| Crystal | Symmetry | Functional | Remark | Theoretical E_CBM − E_VBM over the mesh k-points only (may exceed the true Eg, taken as 0 if below 0.1 eV) [eV] |
|---|---|---|---|---|
| K2Mn3PdO6 | R-3m | PBE+U | - | 0.00 |
| orthorhombic CoEr₂Fe₂Sn₅ | Ibam, orthorhombic | DFT (PBE) | 4f levels left out | 0.00 |
| hexagonal AlNiS₇Sm₃ | P6₃, hexagonal | DFT (PBE) | 4f levels left out | 0.85 |
| tetragonal KMn₂Nb₃O₁₀ | P4/mmm, tetragonal | PBE+U | - | 0.95 |
| Sr2CuFeF9 | P21 | PBE+U | - | 0.53 |
| orthorhombic Ba₄Ni₂O₉Sc₂ | Fmmm, orthorhombic | DFT (r2SCAN) | - | 0.77 |
| Sm4Co4Al3Sn | P63mc | DFT (PBE) | 4f levels left out | 0.00 |
| hexagonal CCo₃VY | P6/mmm, hexagonal | DFT (PBE) | - | 0.00 |
| YMnSb | Pnma | DFT (PBE) | - | 0.00 |
| tetragonal CoGa₂La₂Mn | P4/nmm, tetragonal | DFT (PBE) | - | 0.00 |
| rhombohedral AsMn₃Na₂O₈ | R-3m, rhombohedral | PBE+U | - | 0.43 |
| orthorhombic CsF₅NiPt | Imma, orthorhombic | PBE+U | - | 0.90 |
| orthorhombic LuMnSi₂ | Pnma, orthorhombic | DFT (PBE) | - | 0.00 |
| trigonal F₁₈Li₆Mn₂V | P321, trigonal | PBE+U | - | 1.70 |
| rhombohedral Cr₆Fe₇Hf₁₃ | R-3m, rhombohedral | DFT (PBE) | - | 0.00 |
| SmNi10Si2 | P4/nmm | DFT (PBE) | 4f levels left out | 0.00 |
| FeGa2O4 | Imma | PBE+U | - | 0.81 |
| rhombohedral Al₉Ni₃Tb | R32, rhombohedral | DFT (PBE) | 4f levels left out | 0.00 |
| tetragonal F₆KMnRb₂ | I4/mmm, tetragonal | PBE+U | - | 1.75 |
| monoclinic NbO₆PrV | C2, monoclinic | DFT (r2SCAN) | 4f levels left out | 0.94 |
| monoclinic MnO₁₂Ru₂Sr₆ | C2/m, monoclinic | PBE+U | - | 0.00 |
| orthorhombic FeGaNb | Pnma, orthorhombic | DFT (PBE) | - | 0.00 |
| SrMnSi3O9 | P-6c2 | DFT (r2SCAN) | - | 2.63 |
| orthorhombic Ag₂CoMnO₃ | P2₁2₁2₁, orthorhombic | PBE+U | - | 0.71 |
| monoclinic Li₃Na₂O₅V | C2/c, monoclinic | PBE+U | - | 2.65 |
| Pr2RhNi2Ga9 | Cmcm | DFT (PBE) | 4f levels left out | 0.00 |
| tetragonal CrCuF₄ | I4₁md, tetragonal | DFT (r2SCAN) | - | 0.10 |
| monoclinic K₂Ni₂O₁₃Ta₄ | C2/m, monoclinic | DFT (r2SCAN) | - | 2.54 |
| orthorhombic Fe₆O₁₆SeSr₄ | Fmm2, orthorhombic | PBE+U | - | 2.84 |
| K6NiO4 | P63mc | PBE+U | - | 1.30 |
| monoclinic LiO₇ScV₂ | C2, monoclinic | PBE+U | - | 3.02 |
| CaTlVO4 | P212121 | DFT (r2SCAN) | - | 2.74 |